Within PBEsol, chalcopyrite CuAlSe₂ in I4̄2d, No. 122 is found to have a c44 of 40.45 GPa, a highest zone-center phonon frequency of the computed cell of 359.8 1/cm, a Poisson's ratio (Voigt–Reuss–Hill average) of 0.323, a longitudinal sound velocity v_l (polycrystalline) of 4.827 km/s, a shear sound speed (polycrystalline) of 2.469 km/s and a Debye temperature from elastic constants of 296.9 K. HfSiC₂ in P3m1, No. 156 was studied in MACE-MPA-0 (machine-learned potential) (remark: doubtful: it relaxed to a cell whose proportions differ from the given one's by over 8%), where its c44 equals 50.68 GPa, its Poisson's ratio (Voigt–Reuss–Hill average) equals 0.356, its longitudinal sound velocity v_l (polycrystalline) equals 5.593 km/s, its shear sound speed (polycrystalline) equals 2.642 km/s and its Debye temperature from elastic constants equals 376.2 K.